First-principles data

GGA-PBEsol predicts that WFe₄Zn (F4̄3m) has a density of states within about 0.4 eV of the Fermi energy of 0.958 states/eV per atom, a spin polarization P close to the Fermi level of -11.61 % and a maximum local spin moment of 1.534 μB. r2SCAN+D3(BJ)-ATM+SOC predicts that Mg₃Ga (R3̄m) has a density of states within about 0.4 eV of the Fermi energy of 0.349 states/eV per atom. HSE12s predicts that YPd₆Sb₄ (P6̄m2) has a density of states within about 0.4 eV of the Fermi energy of 0.337 states/eV per atom. r²SCAN gives P on the N site (P_N) (site 4 of 6) in TiTa₃W₂N₆ (P3m1) (16.7% P) a density of states within about 0.4 eV of the Fermi energy of 0.302 states/eV per atom, a spin polarization P close to the Fermi level of -20.01 %, a net spin magnetic moment per cell of 0.718 μB and a maximum local spin moment of 0.482 μB.